Computed values

DFT (PBEsol) gives ordered Sn₀.₅Si₀.₁₂₅Ge₀.₃₇₅ in P3m1, trigonal (-1.5% biaxial strain in the (0001) plane) a perpendicular strain ε⊥ along the (0001) normal of 0.716 %.
rev-vdW-DF2 predicts that Ge2SbGaTe5 in P3m1 (+2% biaxial strain in the (0001) plane) has a perpendicular strain ε⊥ along the (0001) normal of -2.456 %.
rVV10 gives Hf₃VS₈ in P3̄m1, trigonal (-1% biaxial strain in the (0001) plane) a perpendicular strain ε⊥ along the (0001) normal of 0.677 %.
r2SCAN+D3(BJ) predicts that In₃GaTe₂S₂ in P3m1, trigonal (+1.5% biaxial strain in the (0001) plane) has a perpendicular strain ε⊥ along the (0001) normal of -0.959 %.
DFT (PBEsol) gives hcp ruthenium metal (-1% biaxial strain in the (0001) plane) a perpendicular strain ε⊥ along the (0001) normal of 0.547 %.
DFT (PBEsol) gives Sr₃GeS in P3m1, trigonal (+1% biaxial strain in the (0001) plane) a perpendicular strain ε⊥ along the (0001) normal of 0.011 %.
DFT (PBEsol) gives Ti₂Zr₂MoC₅ in R3m, rhombohedral (-1.5% biaxial strain in the (0001) plane) a perpendicular strain ε⊥ along the (0001) normal of 0.953 %.
DFT (PBEsol) gives PtVSi in P63/mmc (+0.75% biaxial strain in the (0001) plane) a perpendicular strain ε⊥ along the (0001) normal of -0.679 %.